Calculated properties

Q: What does r2SCAN+rVV10 give for Rb3Tl3Bi2 [Cmcm, No. 63]?
A: The total magnetic moment per atom is 0.00 μ_B/atom.

Task: estimate the r²SCAN result for Sr7MnRh8Te8O48 [C2] (remark: the magnetic order is undecided).
Answer: total magnetic moment per atom 0.04 μ_B/atom

Q: What does HSE06 give for ordered Mg0.5Zn0.5Se [I-42d, No. 122]?
A: The total magnetic moment per atom is 0.00 μ_B/atom.

Q: What does r²SCAN give for Ba6Tb2Al4O15 [P2/c, No. 13] (remark: 4f moments left out)?
A: The total magnetic moment per atom is 0.00 μ_B/atom.

Q: What does r²SCAN give for Ir2MnGa [Fm-3m]?
A: The total magnetic moment per atom is 0.00 μ_B/atom.

Task: estimate the r2SCAN+U result for LiMg24Ni7O32 [P4/mmm, No. 123].
Answer: total magnetic moment per atom 0.02 μ_B/atom

Task: estimate the GGA-PBEsol result for AgCu7P8N16 [I-4, No. 82].
Answer: total magnetic moment per atom 0.00 μ_B/atom

Task: estimate the r2SCAN+U result for Mn6AuAs7O24 [P21/m, No. 11].
Answer: total magnetic moment per atom 0.00 μ_B/atom